{"compound": "the reaction SiHF2* → SiF2* + H* on Mo(111)", "method": "r2SCAN+rVV10//rev-vdW-DF2", "remark": "the same calculation in rev-vdW-DF2 missed its lab check", "activation energy from the adsorbed reactant [eV]": 0.29}
{"compound": "(101) surface of α-cristobalite SiO2 with 4.9 Q³ silanols/nm²", "system": "band of the O-H stretch of weakly hydrogen-bonded OH bonded to Si (one mode per cell) at the reacting site before the step O-H* + SiH3(NiPr2) → O-SiH3* + HNiPr2, cell area 1.6 nm²", "method": "r2SCAN+rVV10", "average length of the bonds undergoing the stretching vibration [angstrom]": 0.968, "k∥ (Cartesian, interatomic, along the bond) [eV/Å²]": 47.1, "H···O H-bond distance [angstrom]": 2.30}
{"compound": "a-InGaZnO4 at a low density of 4.75 g/cm³", "system": "Zn atom (bonded to 3 O; 3.60 Å from the defect) at an O vacancy (charge 0; the missing O was bonded to 3 In; nearest metals In at 1.8 Å, In at 1.9 Å, In at 2.3 Å, Ga at 3.2 Å and Zn at 3.6 Å)", "method": "LAK on r2SCAN geometries", "remark": "such values missed their lab check; a learned potential made the glass", "⁶⁷Zn C_Q [MHz]": 52.1}
{"compound": "isolated Mo adatom on single-layer MoSe2", "method": "rev-vdW-DF2", "remark": "the same calculation in r2SCAN+rVV10 missed its lab check on barriers; assumes that the spin changes freely along the path; functionals disagree on its spin", "hopping barrier along the easiest diffusion direction [eV]": 0.296}